*CH₃NC(CH₃)O → *CH₃NC(CH₂)O + *H over Ru(10-11) by r2SCAN+rVV10//rev-vdW-DF2 (remark: not checked against measurements) => ΔrE for separately adsorbed species -0.32 eV
a-InGaZnO₄ with an OH site density of 6.9 sites/nm², reaction [C6H6N]* + MoO2Cl2 → Cl* + [C6H6N]MoO2Cl at a full inhibitor layer of aniline (bound by aniline + OH* → C6H6N* + H2O; 4.3 per nm²), less one molecule per cell,, simulation cell cross-section 1.16 nm² by rev-vdW-DF2//r2SCAN+rVV10 (remark: not checked against measurements; in the adsorbed product the ligand only bridges to the surface; one patch of a glass that a learned potential made; the slab has a lower form) => ΔE, separated reactants → adsorbed products -0.22 eV
Si(100)-(2×1):OH,H with one OH and one H per dimer and the OH groups aligned along one side of the row, reaction O-H* + O-MoO2Cl* → (O)2MoO2* + HCl (later ligand exchange; following O-H* + MoO2Cl2 → O-MoO2Cl* + HCl; the grafted Mo is bonded to one O of the surface), periodic surface cell, 1.18 nm² by ωB97M-V//r2SCAN+rVV10 with a CCSD(T) cluster correction (remark: not checked against measurements) => reaction energy to the adsorbed products, before desorption 0.50 eV
dissociation of C₂H₅* into CH₃CH* and H* on Si-terminated hexagonal MoSi₂(10-11) by optB88-vdW//rev-vdW-DF2 (remark: not checked against measurements) => ΔrE for separately adsorbed species -0.05 eV
the reaction Rh(cod)* → Rh(cyclo[CH2CH2CHCHCH2CHCHCH])* + H* on Rh(111) precovered with 4.0 N per nm², 1.01 nm² cell, cod: 1,5-cyclooctadiene by rev-vdW-DF2 (remark: this method puts whole depositions too far uphill) => ΔrE for separately adsorbed species 0.54 eV
bare TiN(100), reaction Hf(MeCp)2Me(OMe) → C14H19HfO* + H* (by C-H scission, with the H going to the surface's N; Hf(MeCp)2Me(OMe) = methoxo(methyl)bis(methylcyclopentadienyl)hafnium), 1.16 nm² cell by RPBE//r2SCAN+rVV10 (remark: not checked against measurements) => ΔE, separated reactants → adsorbed products 2.29 eV
bare W(110) slab, reaction Hf(NMe2)4 → C8H23HfN4* + H* (by C-H scission; Hf(NMe2)4 = tetrakis(dimethylamido)hafnium) at a full inhibitor layer of methoxytrimethylsilane (bound by SiMe3(OMe) → SiC4H11O* + ½ H2; 2.7 per nm²), simulation cell cross-section 1.48 nm² by r2SCAN+rVV10 (remark: not checked against measurements) => ΔE, separated reactants → adsorbed products 0.10 eV
reaction MoO2(acac)* → MoO(acac)* + O* on Mo(111), acac: acetylacetonate by rev-vdW-DF2 (remark: this method puts whole depositions too far uphill) => ΔrE for separately adsorbed species -0.11 eV